| formula | case | functional | remark | Ga 2p BE shift vs. mean Ga BE of the defect-free film [eV] |
|---|---|---|---|---|
| amorphous InGaZnO4 of low density (5.24 g/cm³) | Ga atom (with a share of the trapped electrons; neighbours O at 1.90, 1.90 and 1.93 Å; nearest metal Ga at 2.44 Å; 1.62 Å from the defect) at an O vacancy (charge 0; the missing O was bonded to 2 Ga and 1 Zn; nearest metals Ga at 1.5 Å, Ga at 1.6 Å, Zn at 1.9 Å, Zn at 3.1 Å and Ga at 3.7 Å) | r2SCAN ΔSCF | not checked against measurements; a learned potential made the glass | 0.13 |